DFT results

tetragonal tin(IV) fluoride (space group I4/mmm, tetragonal), nanosheet, 1 layer by PET-MAD-S 1.6+D3(BJ) (machine-learned potential) -> energy of cleavage 0.49 J/m^2